O2V(100) (I4/m), 15.0 Å thick | DFT (LDA) | mean density of states in a window of roughly ±0.2 eV centred on EF: 0.458 states/eV per atom | degree of spin polarisation around EF: 95.66 % | largest local magnetic moment (spin contribution): 1.202 μB
NbTaVW(110) (F-43m), 6.7 Å thick | DFT-PBEsol | mean density of states in a window of roughly ±0.2 eV centred on EF: 1.268 states/eV per atom
AgO2Tl(10-10) (R-3m), 9.9 Å thick | DFT-PBEsol | mean density of states in a window of roughly ±0.2 eV centred on EF: 0.718 states/eV per atom
Au3CaZn3, (0001) surface slab, around 10 Å in thickness, indices relative to the ordered structure's axes | hybrid DFT (HSE06) | mean density of states in a window of roughly ±0.2 eV centred on EF: 0.274 states/eV per atom
Pd4Ag (Immm), (010) surface, 7.8 Å film | HISS | mean density of states in a window of roughly ±0.2 eV centred on EF: 0.712 states/eV per atom
Ge2Ir2Sr(100) (I4/mmm), 4.2 Å thick | hybrid DFT (HSE06) (remark: doubtful) | mean density of states in a window of roughly ±0.2 eV centred on EF: 0.407 states/eV per atom
CaNi4Si6 (I-42m), (001) surface, 4.2 Å film | hybrid DFT (HSE06) (remark: doubtful) | mean density of states in a window of roughly ±0.2 eV centred on EF: 0.286 states/eV per atom
Ag2LaY (P4/mmm) | DFT-PBEsol | mean density of states in a window of roughly ±0.2 eV centred on EF: 0.902 states/eV per atom | avg. Fermi velocity vF: 3.894 10⁵ m/s
InPt2Ti2(100) (P4/mbm), 3.7 Å thick | vdW-DF-C09 | mean density of states in a window of roughly ±0.2 eV centred on EF: 1.627 states/eV per atom
CaLa4Zn5(110) (P4/mmm), 5.2 Å thick | DFT (r2SCAN) | mean density of states in a window of roughly ±0.2 eV centred on EF: 1.202 states/eV per atom
ordered Sr0.5Ca1.5Zn(110) (P4mm), 10.5 Å thick | DFT-PBEsol (remark: doubtful) | mean density of states in a window of roughly ±0.2 eV centred on EF: 1.003 states/eV per atom
Si2V2W (P4/mbm) | N12 | mean density of states in a window of roughly ±0.2 eV centred on EF: 0.830 states/eV per atom
LaO (I-43m) | HSEsol | mean density of states in a window of roughly ±0.2 eV centred on EF: 0.514 states/eV per atom
AlAuScZn, (110) surface slab, roughly 9 angstroms thick | HISS+SOC | mean density of states in a window of roughly ±0.2 eV centred on EF: 0.311 states/eV per atom
NbRhRuSc(110) (F-43m), 11.2 Å thick | r²SCAN-L | mean density of states in a window of roughly ±0.2 eV centred on EF: 0.704 states/eV per atom
AgF3K(001) (Pnma), 12.0 Å thick | DFT (r2SCAN) | mean density of states in a window of roughly ±0.2 eV centred on EF: 0.239 states/eV per atom
Nb2ZnAl3 (P63/mmc), (10-10) surface, 4.4 Å film | DFT-PBEsol | mean density of states in a window of roughly ±0.2 eV centred on EF: 0.962 states/eV per atom
AlCoNiRu, (100) surface slab, about 7 Å thick, with titanium in place of the outermost aluminum | DFT-PBEsol | mean density of states in a window of roughly ±0.2 eV centred on EF: 1.376 states/eV per atom | degree of spin polarisation around EF: -35.57 % | largest local magnetic moment (spin contribution): 1.523 μB
SrAu2Cu (R-3m), (11-20) surface, 11.1 Å film | hybrid DFT (HSE06) | mean density of states in a window of roughly ±0.2 eV centred on EF: 0.249 states/eV per atom
Hf2Ge (I4/mcm) | HSE03 | mean density of states in a window of roughly ±0.2 eV centred on EF: 0.284 states/eV per atom
BC3Sc3, (110) surface slab, around 12 Å in thickness, indices relative to the ordered structure's axes | HSEsol+SOC | mean density of states in a window of roughly ±0.2 eV centred on EF: 0.127 states/eV per atom
CrGa2Ir(110) (Fm-3m), 4.3 Å thick | DFT-PBEsol | mean density of states in a window of roughly ±0.2 eV centred on EF: 0.678 states/eV per atom | degree of spin polarisation around EF: 17.91 % | largest local magnetic moment (spin contribution): 3.446 μB
Au2Ba(110) (I4_1/amd), 6.3 Å thick | vdW-DF | mean density of states in a window of roughly ±0.2 eV centred on EF: 0.169 states/eV per atom
NpSe(110) (Fm-3m), 8.0 Å thick | DFT-PBEsol | mean density of states in a window of roughly ±0.2 eV centred on EF: 3.870 states/eV per atom | degree of spin polarisation around EF: 91.25 % | largest local magnetic moment (spin contribution): 3.841 μB